Simulation summary

Compound & Symmetry & System & Method & Calculated ε(lowest unoccupied) − ε(highest occupied) [eV] \\
\hline
In4BiTe2 & I41/amd & P substituting for Te, 1 in 8 & HSE06 & 0.000 \\